Calculated properties

rhombohedral MgNiF₆ (space group R-3, rhombohedral); r2SCAN+rVV10; formation energy -2.54 eV/atom
monoclinic Nb₂₄As₁₇S₁₀ (space group Cm, monoclinic); DFT (r2SCAN); formation energy -0.94 eV/atom